formula & theory & work of separation [J/m²] & shortest distance across [Å] & contact potential [eV] \\
\hline
BaMoO$_{3}$(100) on top of TiC(100) & r²SCAN+rVV10 & 2.20 & 2.01 & -1.20 \\